Computed values

Compound; Symmetry; Case; Method; Average ²⁹Si isotropic magnetic shielding [ppm]; Spread in silicon-29 nuclear shielding constants among sites [ppm]
Cu2SiO3; Cmc2_1; -; r2SCAN-L; 411; 0
NaCu2SiS2F3; P-4; element: Si; r2SCAN-L; 379; 207